r²SCAN predicts that an Al1 Cu1 Ni1 Zn1(110) slab (F-43m) (remark: on (110), next to Al, Cu and Ni) has an energy of H2's fragments side by side in r2SCAN of -0.58 eV.
r²SCAN predicts that a Hg1 Mg2 Ni1(110) slab (Fm-3m) (remark: on (110), next to Ni) has an energy of H2's fragments side by side in r2SCAN of -1.16 eV.
r²SCAN predicts that a Ca1 La1 P1 Te1(11-20) slab (R3m) (remark: on (11−20), next to Ca, La and P) has an energy of H2's fragments side by side in r2SCAN of -0.57 eV.
r²SCAN predicts that an As34 Ga37(10-10) slab (P3m1) (remark: on the Ga6As5 side of (10−10), next to Ga) has an energy of H2's fragments side by side in r2SCAN of -0.55 eV.